Q: What does r²SCAN + T-matrix and Boltzmann transport give for interstitial O in 3C-SiC (F-43m) (neutral, 1e20 defects/cm³) (remark: this method missed its lab check; rough, as an atom is too loosely held to be harmonic)?
A: The average phonon-defect scattering rate at 2 THz due to force-constant changes only is 600 ns⁻¹, the average phonon-defect scattering rate at 3 THz due to force-constant changes only is 22 ns⁻¹, the average phonon-defect scattering rate at 4 THz due to force-constant changes only is 15 ns⁻¹, the average phonon-defect scattering rate at 6 THz due to force-constant changes only is 49 ns⁻¹, the average phonon-defect scattering rate at 8 THz due to force-constant changes only is 84 ns⁻¹ and the average phonon-defect scattering rate at 12 THz due to force-constant changes only is 54 ns⁻¹.

Task: estimate the PBEsol (partly with r²SCAN force constants) + T-matrix and Boltzmann transport result for substitutional strontium on the gallium site in zincblende gallium arsenide (F4̄3m) (1×10²⁰ cm⁻³ defects in the -1 charge state, Sr displaced from the lattice site on relaxation, without phonon–carrier scattering) (remark: the same calculation in r2SCAN missed its lab check on dopants that give free carriers; the defect's scattering is probably a little low; from a small supercell, whose images affect the defect strongly; rough, as an atom is too loosely held to be harmonic).
Answer: average phonon-defect scattering rate at 0.5 THz due to force-constant changes only 0.67 ns⁻¹, average phonon-defect scattering rate at 1 THz due to force-constant changes only 270 ns⁻¹, average phonon-defect scattering rate at 1.5 THz due to force-constant changes only 99 ns⁻¹, average phonon-defect scattering rate at 2 THz due to force-constant changes only 86 ns⁻¹, average phonon-defect scattering rate at 3 THz due to force-constant changes only 57 ns⁻¹ and average phonon-defect scattering rate at 4 THz due to force-constant changes only 53 ns⁻¹

Q: What does r²SCAN + T-matrix and Boltzmann transport give for the fluorine interstitial in zincblende boron arsenide (1E20 defects/cc, defect charge -1, free-carrier scattering off) (remark: this method missed its lab check on dopants that give free carriers)?
A: The average phonon-defect scattering rate at 1.5 THz due to force-constant changes only is 0.12 ns⁻¹, the average phonon-defect scattering rate at 2 THz due to force-constant changes only is 0.38 ns⁻¹, the average phonon-defect scattering rate at 3 THz due to force-constant changes only is 1.9 ns⁻¹, the average phonon-defect scattering rate at 4 THz due to force-constant changes only is 8.9 ns⁻¹, the average phonon-defect scattering rate at 6 THz due to force-constant changes only is 18 ns⁻¹ and the average phonon-defect scattering rate at 8 THz due to force-constant changes only is 13 ns⁻¹.

Task: estimate the PBEsol (partly with r²SCAN force constants) + T-matrix and Boltzmann transport result for Sb on In's site in zinc-blende InP (F-43m) (charge +2, no free-carrier scattering, 1e20 defects/cm³) (remark: the same calculation in r2SCAN missed its lab check on dopants that give free carriers; the defect's scattering is probably a little low).
Answer: average phonon-defect scattering rate at 0.5 THz due to force-constant changes only 0.0074 ns⁻¹, average phonon-defect scattering rate at 1 THz due to force-constant changes only 0.17 ns⁻¹, average phonon-defect scattering rate at 1.5 THz due to force-constant changes only 8.4 ns⁻¹, average phonon-defect scattering rate at 2 THz due to force-constant changes only 49 ns⁻¹ and average phonon-defect scattering rate at 3 THz due to force-constant changes only 18 ns⁻¹

Q: What does HSE06 (partly with r²SCAN force constants) + T-matrix and Boltzmann transport give for substitutional lithium on the zinc site in wurtzite zinc oxide (1E20 defects/cc, defect charge -1, free-carrier scattering off) (remark: the same calculation in r2SCAN missed its lab check on dopants that give free carriers; the defect's scattering is probably a little low; the longest shear waves are probably too slow)?
A: The average phonon-defect scattering rate at 0.5 THz due to force-constant changes only is 0.0057 ns⁻¹ and the average phonon-defect scattering rate at 1 THz due to force-constant changes only is 0.092 ns⁻¹.

Q: What does HSE06 (partly with r²SCAN force constants) + T-matrix and Boltzmann transport give for the lithium interstitial in β-gallium oxide (1E20 defects/cc, defect charge +1, free-carrier scattering off) (remark: the same calculation in r2SCAN missed its lab check on dopants that give free carriers; the defect's scattering is probably a little low; the longest shear waves are probably too slow)?
A: The average phonon-defect scattering rate at 1 THz due to force-constant changes only is 0.22 ns⁻¹.

Task: estimate the PBEsol (partly with r²SCAN force constants) + T-matrix and Boltzmann transport result for substitutional phosphorus on the oxygen site in wurtzite beryllium oxide (P6₃mc) (1 × 10²⁰ cm⁻³ neutral defects, each with 1 unpaired spin) (remark: the same calculation in r2SCAN missed its lab check; leaves out scattering by the defect's spin or reorientation; the change in the bonds probably reaches beyond the atoms calculated; from a small supercell, whose images affect the defect strongly; rough, as an atom is too loosely held to be harmonic).
Answer: average phonon-defect scattering rate at 3 THz due to force-constant changes only 40 ns⁻¹, average phonon-defect scattering rate at 4 THz due to force-constant changes only 37 ns⁻¹, average phonon-defect scattering rate at 6 THz due to force-constant changes only 57 ns⁻¹, average phonon-defect scattering rate at 8 THz due to force-constant changes only 170 ns⁻¹, average phonon-defect scattering rate at 12 THz due to force-constant changes only 140 ns⁻¹ and average phonon-defect scattering rate at 16 THz due to force-constant changes only 130 ns⁻¹

Q: What does HSE06 (partly with r²SCAN force constants) + T-matrix and Boltzmann transport give for substitutional nitrogen on the oxygen site in baddeleyite (zirconia) (3-fold O site, q = -1, 1e20 cm⁻³ defects, no phonon-carrier scattering) (remark: the same calculation in r2SCAN missed its lab check on dopants that give free carriers; the defect's scattering is probably a little low; the host's anharmonic force constants fit less well than usual)?
A: The average phonon-defect scattering rate at 1.5 THz due to force-constant changes only is 0.17 ns⁻¹, the average phonon-defect scattering rate at 2 THz due to force-constant changes only is 0.55 ns⁻¹, the average phonon-defect scattering rate at 3 THz due to force-constant changes only is 4.4 ns⁻¹, the average phonon-defect scattering rate at 4 THz due to force-constant changes only is 23 ns⁻¹, the average phonon-defect scattering rate at 6 THz due to force-constant changes only is 19 ns⁻¹ and the average phonon-defect scattering rate at 8 THz due to force-constant changes only is 21 ns⁻¹.

Q: What does PBEsol (partly with r²SCAN force constants) + T-matrix and Boltzmann transport give for the boron interstitial in wurtzite gallium nitride (P6₃mc) (1E20 defects/cc, defect charge +3, free-carrier scattering off) (remark: the same calculation in r2SCAN missed its lab check on dopants that give free carriers; the defect's scattering is probably a little low; from a small supercell, whose images affect the defect strongly; rough, as an atom is too loosely held to be harmonic; the force constants are rough)?
A: The average phonon-defect scattering rate at 1 THz due to force-constant changes only is 11 ns⁻¹, the average phonon-defect scattering rate at 1.5 THz due to force-constant changes only is 130 ns⁻¹, the average phonon-defect scattering rate at 2 THz due to force-constant changes only is 190 ns⁻¹, the average phonon-defect scattering rate at 3 THz due to force-constant changes only is 88 ns⁻¹, the average phonon-defect scattering rate at 4 THz due to force-constant changes only is 100 ns⁻¹ and the average phonon-defect scattering rate at 6 THz due to force-constant changes only is 120 ns⁻¹.

Task: estimate the PBEsol (partly with r²SCAN force constants) + T-matrix and Boltzmann transport result for substitutional tin on the hafnium site in m-hafnium oxide (electrically neutral, 1x10^20 defects/cc) (remark: the same calculation in r2SCAN missed its lab check; the host's anharmonic force constants fit less well than usual).
Answer: average phonon-defect scattering rate at 1.5 THz due to force-constant changes only 0.96 ns⁻¹, average phonon-defect scattering rate at 2 THz due to force-constant changes only 3.8 ns⁻¹, average phonon-defect scattering rate at 3 THz due to force-constant changes only 13 ns⁻¹, average phonon-defect scattering rate at 4 THz due to force-constant changes only 11 ns⁻¹, average phonon-defect scattering rate at 6 THz due to force-constant changes only 10 ns⁻¹ and average phonon-defect scattering rate at 8 THz due to force-constant changes only 22 ns⁻¹

Q: What does PBEsol (partly with r²SCAN force constants) + T-matrix and Boltzmann transport give for the hydrogen interstitial in bixbyite indium oxide (Ia3̄) (1E20 defects/cc, defect charge +1, free-carrier scattering off) (remark: the same calculation in r2SCAN missed its lab check on dopants that give free carriers; the defect's scattering is probably a little low)?
A: The average phonon-defect scattering rate at 0.5 THz due to force-constant changes only is 0.013 ns⁻¹, the average phonon-defect scattering rate at 1 THz due to force-constant changes only is 0.22 ns⁻¹, the average phonon-defect scattering rate at 1.5 THz due to force-constant changes only is 1.3 ns⁻¹, the average phonon-defect scattering rate at 2 THz due to force-constant changes only is 5.4 ns⁻¹, the average phonon-defect scattering rate at 3 THz due to force-constant changes only is 23 ns⁻¹ and the average phonon-defect scattering rate at 4 THz due to force-constant changes only is 28 ns⁻¹.

Q: What does HSE06 (partly with r²SCAN force constants) + T-matrix and Boltzmann transport give for substitutional ruthenium on the boron site in cubic boron nitride (1E20 defects/cc, defect charge +1, free-carrier scattering off) (remark: the same calculation in r2SCAN missed its lab check on dopants that give free carriers; the defect's scattering is probably a little low; from a small supercell, whose images affect the defect strongly)?
A: The average phonon-defect scattering rate at 3 THz due to force-constant changes only is 0.15 ns⁻¹, the average phonon-defect scattering rate at 4 THz due to force-constant changes only is 0.52 ns⁻¹, the average phonon-defect scattering rate at 6 THz due to force-constant changes only is 3.7 ns⁻¹, the average phonon-defect scattering rate at 8 THz due to force-constant changes only is 21 ns⁻¹, the average phonon-defect scattering rate at 12 THz due to force-constant changes only is 240 ns⁻¹ and the average phonon-defect scattering rate at 16 THz due to force-constant changes only is 110 ns⁻¹.

Task: estimate the r²SCAN + T-matrix and Boltzmann transport result for substitutional ruthenium on the germanium site in zincblende GeSi (F4̄3m) (ordered approximant, 1×10²⁶ neutral defects/m³) (remark: this method missed its lab check; the real, disordered material conducts heat much less well).
Answer: average phonon-defect scattering rate at 0.5 THz due to force-constant changes only 0.0047 ns⁻¹, average phonon-defect scattering rate at 1 THz due to force-constant changes only 0.069 ns⁻¹, average phonon-defect scattering rate at 1.5 THz due to force-constant changes only 0.32 ns⁻¹, average phonon-defect scattering rate at 2 THz due to force-constant changes only 1.1 ns⁻¹, average phonon-defect scattering rate at 3 THz due to force-constant changes only 19 ns⁻¹ and average phonon-defect scattering rate at 4 THz due to force-constant changes only 29 ns⁻¹

Q: What does HSE06 (partly with r²SCAN force constants) + T-matrix and Boltzmann transport give for Ir on Si's site in diamond cubic Si (Fd-3m) (neutral, 1 unpaired electron, 1e20 defects/cm³) (remark: the same calculation in r2SCAN missed its lab check; leaves out scattering by the defect's spin or reorientation; rough, as its electronic state depends on the k-points)?
A: The average phonon-defect scattering rate at 1 THz due to force-constant changes only is 2.4 ns⁻¹, the average phonon-defect scattering rate at 1.5 THz due to force-constant changes only is 25 ns⁻¹, the average phonon-defect scattering rate at 2 THz due to force-constant changes only is 360 ns⁻¹, the average phonon-defect scattering rate at 3 THz due to force-constant changes only is 100 ns⁻¹, the average phonon-defect scattering rate at 4 THz due to force-constant changes only is 87 ns⁻¹ and the average phonon-defect scattering rate at 6 THz due to force-constant changes only is 86 ns⁻¹.

Task: estimate the r²SCAN + T-matrix and Boltzmann transport result for the nickel interstitial in corundum (alumina) (defect charge +2, spin moment 2 μB, concentration 1·10²⁰ cm⁻³, neglecting scattering by free electrons and holes) (remark: this method missed its lab check on dopants that give free carriers; the defect's scattering is probably a little low; leaves out scattering by the defect's spin or reorientation).
Answer: average phonon-defect scattering rate at 2 THz due to force-constant changes only 0.77 ns⁻¹, average phonon-defect scattering rate at 3 THz due to force-constant changes only 4.0 ns⁻¹, average phonon-defect scattering rate at 4 THz due to force-constant changes only 13 ns⁻¹, average phonon-defect scattering rate at 6 THz due to force-constant changes only 92 ns⁻¹, average phonon-defect scattering rate at 8 THz due to force-constant changes only 170 ns⁻¹ and average phonon-defect scattering rate at 12 THz due to force-constant changes only 190 ns⁻¹

Q: What does HSE06 (partly with r²SCAN force constants) + T-matrix and Boltzmann transport give for substitutional yttrium on the gallium site in cubic gallium phosphide (electrically neutral, 1x10^20 defects/cc) (remark: the same calculation in r2SCAN missed its lab check; from a small supercell, whose images affect the defect strongly)?
A: The average phonon-defect scattering rate at 0.5 THz due to force-constant changes only is 0.053 ns⁻¹, the average phonon-defect scattering rate at 1 THz due to force-constant changes only is 1.1 ns⁻¹, the average phonon-defect scattering rate at 1.5 THz due to force-constant changes only is 11 ns⁻¹, the average phonon-defect scattering rate at 2 THz due to force-constant changes only is 200 ns⁻¹ and the average phonon-defect scattering rate at 3 THz due to force-constant changes only is 80 ns⁻¹.

Task: estimate the HSE06 (partly with r²SCAN force constants) + T-matrix and Boltzmann transport result for the silicon interstitial in zincblende boron phosphide (F4̄3m) (electrically neutral, 1x10^20 defects/cc) (remark: the same calculation in r2SCAN missed its lab check; from a small supercell, whose images affect the defect strongly).
Answer: average phonon-defect scattering rate at 1.5 THz due to force-constant changes only 0.095 ns⁻¹, average phonon-defect scattering rate at 2 THz due to force-constant changes only 0.32 ns⁻¹, average phonon-defect scattering rate at 3 THz due to force-constant changes only 2.1 ns⁻¹, average phonon-defect scattering rate at 4 THz due to force-constant changes only 10 ns⁻¹, average phonon-defect scattering rate at 6 THz due to force-constant changes only 170 ns⁻¹ and average phonon-defect scattering rate at 8 THz due to force-constant changes only 120 ns⁻¹

Task: estimate the r²SCAN + T-matrix and Boltzmann transport result for substitutional chlorine on the arsenic site in ZB indium arsenide (1E20 defects/cc, defect charge +2, free-carrier scattering off) (remark: this method missed its lab check on dopants that give free carriers; the defect's scattering is probably a little low; the host's gap nearly or wholly closes in this functional).
Answer: average phonon-defect scattering rate at 0.5 THz due to force-constant changes only 0.32 ns⁻¹, average phonon-defect scattering rate at 1 THz due to force-constant changes only 14 ns⁻¹, average phonon-defect scattering rate at 1.5 THz due to force-constant changes only 50 ns⁻¹ and average phonon-defect scattering rate at 2 THz due to force-constant changes only 71 ns⁻¹

Q: What does PBEsol (partly with r²SCAN force constants) + T-matrix and Boltzmann transport give for Ti on Ga's site in ZnInGaO4 (R3m) (ordered model, charge +1, no free-carrier scattering, 1e20 defects/cm³) (remark: the same calculation in r2SCAN missed its lab check on dopants that give free carriers; the defect's scattering is probably a little low; the real, disordered material conducts heat much less well)?
A: The average phonon-defect scattering rate at 0.5 THz due to force-constant changes only is 0.0047 ns⁻¹, the average phonon-defect scattering rate at 1 THz due to force-constant changes only is 0.065 ns⁻¹, the average phonon-defect scattering rate at 1.5 THz due to force-constant changes only is 0.30 ns⁻¹, the average phonon-defect scattering rate at 2 THz due to force-constant changes only is 1.1 ns⁻¹, the average phonon-defect scattering rate at 3 THz due to force-constant changes only is 20 ns⁻¹ and the average phonon-defect scattering rate at 4 THz due to force-constant changes only is 25 ns⁻¹.

Task: estimate the PBEsol (partly with r²SCAN force constants) + T-matrix and Boltzmann transport result for substitutional calcium on the aluminum site in wurtzite aluminum nitride (P6₃mc) (1E20 defects/cc, defect charge -1, free-carrier scattering off) (remark: the same calculation in r2SCAN missed its lab check on dopants that give free carriers; the defect's scattering is probably a little low).
Answer: average phonon-defect scattering rate at 2 THz due to force-constant changes only 0.80 ns⁻¹, average phonon-defect scattering rate at 3 THz due to force-constant changes only 5.6 ns⁻¹, average phonon-defect scattering rate at 4 THz due to force-constant changes only 39 ns⁻¹, average phonon-defect scattering rate at 6 THz due to force-constant changes only 160 ns⁻¹, average phonon-defect scattering rate at 8 THz due to force-constant changes only 81 ns⁻¹ and average phonon-defect scattering rate at 12 THz due to force-constant changes only 33 ns⁻¹

Task: estimate the PBEsol (partly with r²SCAN force constants) + T-matrix and Boltzmann transport result for I on C's site in C (Fd-3m) (charge +1, no free-carrier scattering, 1e20 defects/cm³) (remark: the same calculation in r2SCAN missed its lab check on dopants that give free carriers; from a small supercell, whose images affect the defect strongly; the force constants are rough).
Answer: average phonon-defect scattering rate at 4 THz due to force-constant changes only 2.3 ns⁻¹, average phonon-defect scattering rate at 6 THz due to force-constant changes only 17 ns⁻¹, average phonon-defect scattering rate at 8 THz due to force-constant changes only 100 ns⁻¹, average phonon-defect scattering rate at 12 THz due to force-constant changes only 210 ns⁻¹, average phonon-defect scattering rate at 16 THz due to force-constant changes only 170 ns⁻¹ and average phonon-defect scattering rate at 24 THz due to force-constant changes only 140 ns⁻¹

Q: What does HSE06 (partly with r²SCAN force constants) + T-matrix and Boltzmann transport give for substitutional arsenic on the aluminum site in zincblende aluminum phosphide (1E20 defects/cc, defect charge +2, free-carrier scattering off) (remark: the same calculation in r2SCAN missed its lab check on dopants that give free carriers; the defect's scattering is probably a little low)?
A: The average phonon-defect scattering rate at 1 THz due to force-constant changes only is 0.018 ns⁻¹, the average phonon-defect scattering rate at 1.5 THz due to force-constant changes only is 0.12 ns⁻¹, the average phonon-defect scattering rate at 2 THz due to force-constant changes only is 0.45 ns⁻¹, the average phonon-defect scattering rate at 3 THz due to force-constant changes only is 5.7 ns⁻¹, the average phonon-defect scattering rate at 4 THz due to force-constant changes only is 33 ns⁻¹ and the average phonon-defect scattering rate at 6 THz due to force-constant changes only is 30 ns⁻¹.